First-principles data

We ran RPBE//r2SCAN+rVV10 on the reaction SiH3CH3(g) → SiH2CH3* + H* (dissociative adsorption) at two neighbouring top atoms (bare C and bare C) on otherwise H-covered 4H-SiC(000-1) (lateral cell area of 0.98 nm²) (remark: not checked against measurements) and found that its adsorption energy before reaction (negative if bound) is 0.16 eV and its reaction energy (from the separated reactants to the product) is -3.46 eV.